| crystal | case | method | remark | result |
|---|---|---|---|---|
| scission of surface-bound CNH into surface-bound NH and a carbon adatom on Mo(321) | - | harmonic transition-state theory on rev-vdW-DF2 | this method missed its lab check on barriers | 200 °C forward rate constant, log10(k/s⁻¹) 5.2; 300 °C forward rate constant, log10(k/s⁻¹) 6.6; 400 °C forward rate constant, log10(k/s⁻¹) 7.6; log10 of the reverse rate coefficient in s⁻¹ per surface site at 300 °C, for unit coverages of the reacting species -0.4 |
| cleavage of hydrogen from surface-bound CH₃NH₂, with CH₂NH₂ and H both staying adsorbed, on CoSi₂(111) terminated by silicon | - | harmonic transition-state theory on optB88-vdW//rev-vdW-DF2 | the same calculation in rev-vdW-DF2 missed its lab check on barriers | 200 °C forward rate constant, log10(k/s⁻¹) -3.5; 300 °C forward rate constant, log10(k/s⁻¹) -0.8; 400 °C forward rate constant, log10(k/s⁻¹) 1.0; log10 of the reverse rate coefficient in s⁻¹ per surface site at 300 °C, for unit coverages of the reacting species 4.8; reactive sticking coefficient at 300 °C (log10) -8.1 |
| C₂H₄* dissociation to CH₂CH* + H* on CH₃C/Ir(111) with 3.9 CH₃C species/nm² | cell cross-section 1.03 nm^2 | harmonic transition-state theory on RPBE//rev-vdW-DF2 | - | 200 °C forward rate constant, log10(k/s⁻¹) 7.7; 300 °C forward rate constant, log10(k/s⁻¹) 8.6; 400 °C forward rate constant, log10(k/s⁻¹) 9.2; log10 of the reverse rate coefficient in s⁻¹ per surface site at 300 °C, for unit coverages of the reacting species 7.7 |
| the reaction SiCl(CH3)3* → Si(CH3)3* + Cl* on W(110) | - | harmonic transition-state theory on optB88-vdW//rev-vdW-DF2 | the same calculation in rev-vdW-DF2 missed its lab check on barriers | 200 °C forward rate constant, log10(k/s⁻¹) 6.9; 300 °C forward rate constant, log10(k/s⁻¹) 7.8; 400 °C forward rate constant, log10(k/s⁻¹) 8.5; log10 of the reverse rate coefficient in s⁻¹ per surface site at 300 °C, for unit coverages of the reacting species -1.9; reactive sticking coefficient at 300 °C (log10) -2.0 |